Relaxed structures from a DFT study of a free-standing 0.47 nm diameter [100] nanowire of Al3Hf (I4/mmm); D022 structure, 4 atoms per repeat

They can include metastable forms, forms that only their symmetry keeps from distorting, and reference structures, such as a clean host or a free molecule. Many lattices were held, and may come from another functional.

A wire (3 Al and 1 Hf atoms), relaxed in PBEsol:
4
Lattice="3.919 0 0 0 14 0 0 -7 12.1244" pbc="T F F"
Hf 0 2.577 5.141
Al 1.959 4.458 5.059
Al 1.959 2.497 7.022
Al 0 4.469 7.028

A wire (3 Al and 1 Hf atoms, spin-polarized), relaxed in r2SCAN:
4
Lattice="3.919 0 0 0 14 0 0 -7 12.1244" pbc="T F F"
Hf 0 2.565 5.129
Al 1.959 4.457 5.079
Al 1.959 2.518 7.021
Al 0 4.46 7.02
